Calculated properties

We ran transition-state theory on HSE06-D3(BJ)//r2SCAN+rVV10 with a ωB97M-V cluster correction on the etch step (*Ge)GeF3 + HF(g) → *GeH + GeF4(g) (HF breaking the last Ge-Ge back bond; once the site has reacted with 2 HF) on Ge(100)-(2×1), with one H on each dimer atom (1.28 nm² cell) (remark: r2SCAN+rVV10 missed its lab check on barriers; a lower path may exist) and found that its log base 10 of the number of barrier crossings per second per open site from the gas at 25 °C and 1 Torr is -29.9, its log base 10 of the number of barrier crossings per second per open site from the gas at 250 °C and 1 Torr is -15.9, its log base 10 of the number of barrier crossings per second per open site from the gas at 600 °C and 1 Torr is -8.3, its log base 10 of the per-second reaction rate constant of the adsorbed species at 25 °C is -25.6, its log base 10 of the per-second reaction rate constant of the adsorbed species at 250 °C is -9.3 and its log base 10 of the per-second reaction rate constant of the adsorbed species at 600 °C is -0.7.

We ran rev-vdW-DF2//r2SCAN+rVV10 on the reaction H2 → H* + H* on bare NiAl(110) (0.92 nm² cell) (remark: not checked against measurements) and found that its energy of the adsorbed products relative to the separated reactants, with surface annealing is -0.57 eV.

We ran PBEsol ΔSCF on r2SCAN+rVV10 geometries on a C atom (bonded to 3 H and N; one of 2 alike) of intact adsorbed HNMe2 on amorphous InGaZnO4 with 6.9 OH per nm² (coverage 0.86 per nm²) (remark: its lab check passed, but had no case like this; one small patch, and a learned potential made the glass; the surface is metastable, as it has a lower form) and found that its C 1s core-level binding energy (CLBE, from the surface's pre-adsorption vacuum level, aligned to one measured peak) is 290.86 eV.

We ran r2SCAN meta-GGA on vacancy-assisted cobalt migration in TaN (tantalum nitride) [P-6m2, No. 187] (on the Ta sublattice, in a pair with one Ta vacancy) (remark: not checked against measurements) and found that its binding energy of the solute–vacancy pair (positive values mean binding) is 0.67 eV.

When defect complex of Ti_Zn and H near the interface of amorphous Al<sub>2</sub>O<sub>3</sub> on amorphous InGaZn<sub>4</sub>O<sub>7</sub> (a-InGaZn<sub>4</sub>O<sub>7</sub> side of interface 1, d = 2.3 Å) is calculated with HISS (remark: one site in one model; includes a wider rearrangement of the stack; not checked against measurements), the energy released on binding a free H atom, with the defect in charge state +2 both before and after is 2.38 eV, the binding energy E<sub>b</sub> referenced to an isolated H atom, positive for a bound state, for the Fermi level at the valence band maximum of amorphous InGaZn<sub>4</sub>O<sub>7</sub> is 5.14 eV and the H binding energy with E<sub>F</sub> at midgap of a-InGaZn<sub>4</sub>O<sub>7</sub> (free-atom reference, positive = bound) is 3.44 eV.

When polar orthorhombic (Pca21) HfO<sub>2</sub> with Sc on 12.5% of the cation sites and compensating vacancies on 3.12% of the O sites ((111) thin film under -2% biaxial strain, one quasirandom Hf<sub>28</sub>Sc<sub>4</sub>O<sub>62</sub> supercell) is calculated with DFT (PBEsol) (remark: not checked against measurements), the orientationally averaged static dielectric constant, clamped cell is 22.7, the out-of-plane static relative permittivity of the film, strain-clamped is 23.8, the one third of the trace of the optical dielectric tensor is 5.08, the ε<sub>aa</sub>(0) at fixed strain, a being the long axis is 19.7, the ε<sub>22</sub>^S (static) is 22.6 and the ε<sub>cc</sub>(0) at fixed strain, c being the polar axis is 25.7.

We ran DFT (PBEsol) on Ru substituting for Co at the coincidence interface of Si-terminated CoSi2(111) with β-Si3N4(0001) (one solute atom per 0.49 nm², matched at 4:1 surface cells, rotated by 0°, Si3N4 strained by -1.2% and -1.2%) (remark: not checked against measurements; an idealized interface, with no sites tried inside the Si3N4) and found that its E<sub>seg</sub>,min (from a substitutional site in bulk CoSi<sub>2</sub>, negative if bound) is -0.94 eV.

When the aqueous oxidation of the Si-B bond of SiH2(OH)-BH3⁻ (a cluster model of boron-doped silicon) by HO2⁻ (1 M etchant, 3 extra explicit solvent waters, competing path to the lowest found, oxidation in multiple steps) is calculated with r2SCAN-D4/SMD//B3LYP-D4 (remark: this method missed its lab check; continuum solvation is poor at so high a charge), the Gibbs energy of activation at 25 °C taken as the largest increase from the reactants or any preceding minimum is 49.2 kJ mol⁻¹.

We ran DD-RSH-CAM + a hydrogenic model with r2SCAN's band mass on interstitial phosphorus in beta-MoSi<sub>2</sub> (remark: an unsure finite-size correction; a lower state may be missing; this method missed its lab check) and found that its charge-state transition level (1-/0) referenced to the VBM is 0.00 eV and its charge-state transition level (1-/0) under the CBM is 0.36 eV.

We ran LAK + Landauer transport on Mo substituting for Ti at the (011) twin boundary in C54 TiSi2 (3.53 solute atoms per nm², with a the shortest axis and c the longest) (remark: the same calculation in r2SCAN missed its lab check on pure metals' clean boundaries; the solute hardly binds there; the solute's site lies off the boundary plane; may not be converged) and found that its excess specific resistance relative to the clean boundary is 0.643 fΩ m², its resistance–area product (RA) is 1.46 fΩ m², its mean electron reflection probability is 47.3 % and its Landauer conductance per unit area is 0.3244 ×10¹⁵ S/m².

When the monocation [In(H<sub>2</sub>P<sub>2</sub>O<sub>7</sub>)(H<sub>2</sub>O)<sub>5</sub>]⁺ in water solution (octahedral, singlet, ligand bound by 1 phosphoryl O, protonated at phosphoryl O ×2; ligand, in any protonation state: pyrophosphate) is calculated with ωB97M-V/SMD//B3LYP-D4 with 12 explicit outer waters, the total IAO charge on the outer water molecules is 0.48 e.

When the aqueous cleavage of the Ti-O bond of Ti(OH)3-OTi(OH)3 (a cluster model of TiO2) by HF (3 further explicit waters, etchant at 1 mol/L, a path on which the metal first binds the new group) is calculated with PBE0-D3(BJ)/SMD//B3LYP-D4 (remark: this method missed its lab check; includes the metal's uptake of water; the metal may hold too few waters; forms with a further bridge, which can be much lower, were left out), the free energy of the pre-reaction complex with respect to the isolated reactants at 25 °C is 10.4 kJ mol⁻¹, the relative free energy ΔG of IM1 at 25 °C (bond still intact, new ligand other than water at the metal centre, separated reactants taken as zero) is -24.5 kJ mol⁻¹, the TS2 free energy vs. free reactants (3 H transfers, 25 °C) is 18.2 kJ mol⁻¹, the free energy of intermediate 2, with the bond unbroken and a new non-aqua ligand on the metal centre, relative to the isolated reactants at 25 °C is 4.5 kJ mol⁻¹, the free energy at 25 °C of the third activated complex (cleavage of the Ti-O bond) with the separated reactants taken as zero is 17.0 kJ mol⁻¹ and the G<sub>rel</sub> of the product complex (25 °C, reference: infinitely separated reactants) is 2.0 kJ mol⁻¹.

We ran scalar-relativistic Hartree-Fock on an isolated neutral Al–Ar atom pair (lowest electronic state found, classical scattering, repulsive part of the potential, vs. center-of-mass energy) (remark: not checked against measurements) and found that its cross section for momentum transfer at an energy of 100 eV is 3.32 Å², its cross section for momentum transfer at an energy of 300 eV is 1.69 Å², its cross section for momentum transfer at an energy of 1000 eV is 0.740 Å² and its cross section for momentum transfer at an energy of 3000 eV is 0.306 Å².

When dissociative electron capture by gaseous Si(OH)<sub>2</sub> to form the Si(OH)⁻ anion and neutral OH is calculated with CCSD(T)//ωB97X-D3(BJ) (remark: not checked against measurements), the 0 K thermochemical threshold energy is 4.96 eV.

When Ga–Sb bond cleavage in GaCl<sub>2</sub>(H<sub>2</sub>O)-SbH<sub>2</sub> (a cluster model of GaSb) by HBr in aqueous solution (route starting with metal binding of the new group, in 1 M pre-associated etchant with 3 extra explicit solvent waters) is calculated with ωB97M-V/C-PCM//B3LYP-D4 (remark: this method missed its lab check; the change with temperature is unreliable; the metal has fewer neighbors than in many solids, so may react far more easily than its film; the metal may hold too few waters; ωB97M-V's barriers on metals are below measured ones), the per-bond log10 TST rate (rate in s⁻¹) for 1 M preassociated etchant at T = 80 °C is 0.2.

When L21 InPd<sub>2</sub>Y (r2SCAN lattice parameters and atomic positions) is calculated with r2SCAN meta-GGA (remark: the lattice has imaginary phonons at 295 K in one or more functionals), the product of bulk resistivity and electron mean free path, ρ₀λ, for constant mean free path is 10.5 ×10⁻¹⁶ Ω m².